Computed values

r2SCAN gives amorphous SiO2/HfO2 with an oxide layer of Be (remark: a learned potential made the glass) an increase in stack thickness of 1.14 Å and a formation energy E_f per cation (crystalline oxide reference) of 0.498 eV.